CuRhTi4 (space group P4/mmm, No. 123) by DFT-r2SCAN -> mean density of states in a window of roughly ±0.2 eV centred on EF 0.531 states/eV per atom, Drude ħω_p (rms average over x, y and z) 3.376 eV, in-plane Drude plasma frequency 3.825 eV, ρ0λ averaged over transport directions 16.85 10⁻¹⁶ Ω m², resistivity–mean free path product in the basal plane 12.96 10⁻¹⁶ Ω m², ρ0λ along c 42.28 10⁻¹⁶ Ω m²